First-principles data

Formula	Symmetry	Functional	Result
triclinic Nd6Mg3O2N2Se6F2 (-212) surface	P-1, #2	r2SCAN meta-GGA	E_surf 0.60 J m-2
tetragonal K2GaAlTe4	I-42m, #121	r2SCAN+rVV10	cell volume per atom 31.8 Å^3/atom